Simulation summary

Compound; Case; Theory; Remark; H − H(separated reactants) at 298 K [kJ/mol]
post-reaction complex of the abstraction MoBr4 + SiCl3 → MoBr3 + SiBrCl3 in the gas phase; quartet state; PW6B95-D3(BJ)//ωB97X-D3(BJ); not checked against measurements; -111.4
product complex of the gas-phase silylation Mo(CH2CHCH2)Cp(CO)2 + SiHCl3 → Mo(SiCl3)Cp(CO)2 + CH3CHCH2; multiplicity = 1; ωB97M-V//ωB97X-D3(BJ); not checked against measurements; -57.2
the reactant complex of the gas-phase protolysis Cu(dmap)2 + HCOOH → Cu(HCOO)(dmap) + Hdmap; "doublet; Hdmap: 1-dimethylamino-2-propanol, dmap: 1-dimethylamino-2-propoxide"; ωB97M-V//ωB97X-D3(BJ); not checked against measurements; -68.8
gas-phase TaH3F2···BH3 adduct formed prior to ligand exchange to TaH4F and BH2F; multiplicity = 1; PBE0-D3(BJ)//ωB97X-D3(BJ); not checked against measurements; -199.5